Computed values

Hf2Ni2Pd in P4/mbm by r²SCAN → spectral extent of optical hyperbolicity 0.00 eV, mean imaginary part of the interband dielectric function from 800 to 2500 nm 45
CsRbHfTe3 in C2/c by r2SCAN+rVV10 → EFG Vzz (Cs) -5.45 ×10²¹ V/m², EFG asymmetry parameter η at the Cs site 0.39, size of the Cs NMR quadrupolar coupling CQ 0.452 MHz, max. NQR freq. (Cs) 0.095 MHz, EFG Vzz (Rb) -3.29 ×10²¹ V/m², EFG asymmetry parameter η at the Rb site 0.49
C12H2AgCl2N4 in P2/c by r2SCAN+rVV10 → 450 nm reflectance 17 %, 550 nm reflectance 9 %, 633 nm reflectance 9 %, 650 nm reflectance 10 %
Ca2MgRuO6 in C2/m by r²SCAN → Ca 3d partial density of states at the Fermi level per eV per Ca atom 0.060, Ru 4d partial density of states at the Fermi level per eV per Ru atom 1.55, O 2p partial density of states at the Fermi level per eV per O atom 0.40
CsCdSb in P4/nmm by HSE06 → computed Eg^SOC 0.00 eV
FeH3 in Pm-3m by r²SCAN → ΔEf 0.39 eV per atom
MgHfAgIn in P4mm by r²SCAN → ratio of absorption cross-section to particle volume for a small sphere suspended in water at wavelengths of 400 to 700 nm 12 μm²/μm³, ratio of absorption cross-section to particle volume for a small sphere suspended in water at wavelengths of 700 to 1350 nm 4.9 μm²/μm³
Rb3Ce3HfS8 in R-3m by r2SCAN+rVV10 → n-type DOS effective mass 0.59 m0, CB effective density of states at 300 K 1.1e+19 cm⁻³, energy difference from the first conduction band to the next with the same spin 0.30 eV, exchange splitting between the conduction band minima of the two spin channels 0.04 eV, DOS effective mass m*_DOS (holes) 17 m0, VB effective density of states at 300 K 1.8e+21 cm⁻³
TbSb3S6 in P21/m by HSE06 (remark: 4f levels left out) → computed energy gap 1.52 eV
RhPt3In in Cmcm by r²SCAN → worst-axis resistivity scaling figure of merit ρ0 × λ 44.2 ×10⁻¹⁶ Ω m²
HfZr3Ir2 in Pmc21 by r²SCAN → L* (CIELAB colour) 75, CIE 1976 a* coordinate 2, b* 4, CIE 1976 a,b chroma 4
TiGeSi in Cmcm by r²SCAN → L* (CIELAB colour) 77, CIE 1976 a* coordinate 1, b* 0.00, CIE 1976 a,b chroma 1
LaCH in C2/m by r²SCAN → ħω_p (intraband, unscreened) 3.04 eV, lowest bare plasma energy over all polarisations 2.06 eV, lowest plasmon energy 2.68 eV, width of the transparent window on the high-energy side of the plasmon 0.11 eV, Q_LSP (−ε′/ε″) at 633 nm 0.42, solar absorptance at zero transmittance 53 %
AlCrSe3 in Pnma by HSE06 → computed minimum direct band gap 1.93 eV
AlPS4 in P-42c by HSE06 → computed energy gap 3.73 eV
CaYAuZn in P4mm by r²SCAN → Ca 3d partial density of states at the Fermi level per eV per Ca atom 0.50, Y 4d partial density of states at the Fermi level per eV per Y atom 0.80, Au 5d partial density of states at the Fermi level per eV per Au atom 0.057, Zn 3d partial density of states at the Fermi level per eV per Zn atom 0.009
Ca2N in P-3m1 by r2SCAN+rVV10 → interband ε2 at 3 eV 6.3, interband ε2 at 5 eV 2.5
Ca2AlO3Br in P4/nmm by r2SCAN+rVV10 shifted to the HSE06 gap → refractive index at 589 nm (E ⊥ c) 1.85, refractive index at 589 nm for light polarized along c 1.87
TiTaCrIr in F-43m by r²SCAN → real permittivity ε′ at 633 nm 4.2, Im(ε) at 633 nm 47
YHTe in P-6m2 by r2SCAN shifted to the HSE06 gap → computed absorption edge offset above Eg 0.02 eV, direct optical absorption onset E_onset at 10 μm⁻¹ 2.91 eV, direct contribution to the absorption coefficient at 589 nm 0.00 per μm, maximum theoretical PV efficiency for a 0.5-micrometer-thick absorber (direct absorption only) 16.9 %
V3W2Cr in Cmmm by r²SCAN → magnetization M 0.00 μB per atom
CsErTa6Cl18 in P-31c by r2SCAN+rVV10 → Cs 5p orbital occupancy per atom 6.0, occupied Cs 5p band center relative to the valence band maximum -9.10 eV, Er 5d orbital occupancy per atom 1.6, Ta 5d orbital occupancy per atom 3.5, occupied Ta 5d band center relative to the valence band maximum -3.39 eV, Cl 3p orbital occupancy per atom 5.4
SrPb2Sb2 in R-3m by r2SCAN+rVV10 → shortest Pb–Sb distance 3.04 Å, shortest Sr–Sb distance 3.34 Å
LaIrSn2 in Cmcm by r²SCAN → volume per atom 25.1 Å³/atom
Sc2Cr3Ge4 in P21/c by r²SCAN → magnetization M 0.00 μB per atom
DySb in Fm-3m by r2SCAN+rVV10 → C11 168 GPa, C12 17.4 GPa, C44 28.6 GPa
C20H12AgN3O3 in P-1 by HSE06 → computed energy gap 2.87 eV
Y2MgSn9 in P4/mmm by r²SCAN → real permittivity ε′ at 633 nm -29, Im(ε) at 633 nm 24
YbHfO3 in Pnma by r²SCAN → avg. Bader vol. (Yb) 14.0 Å3, avg. Bader vol. (Hf) 10.0 Å3, avg. Bader vol. (O) 13.2 Å3
RbHg2UCl6 in P-3m1 by r2SCAN+rVV10 → n-type DOS effective mass 14 m0, CB effective density of states at 300 K 1.4e+21 cm⁻³, energy difference from the first conduction band to the next with the same spin 0.00 eV, DOS effective mass m*_DOS (holes) 18 m0, VB effective density of states at 300 K 2e+21 cm⁻³, energy offset ΔE to the next same-spin valence band 0.17 eV
ordered ScTe0.5S0.5 in P63/mmc by r²SCAN → average net Bader charge per Sc atom 1.55 e, average net Bader charge per Te atom -1.34 e, average net Bader charge per S atom -1.77 e
KMnAlF6 in Pnma by r2SCAN+U → size of the Mn NMR quadrupolar coupling CQ 41.1 MHz, max. NQR freq. (Mn) 11.6 MHz, EFG Vzz (Al) 1.49 ×10²¹ V/m², EFG asymmetry parameter η at the Al site 0.05, size of the Al NMR quadrupolar coupling CQ 5.26 MHz, max. NQR freq. (Al) 1.58 MHz